DFT results

Calculations on gaseous Ni(CO)3(PMe3)⁻ (doublet, anion of: tricarbonyl(trimethylphosphine)nickel) with ωB97X-D3(BJ) (remark: the ion is at best metastable) yield a widest angle at nickel between Ni–C and Ni–P bonds of 114 °.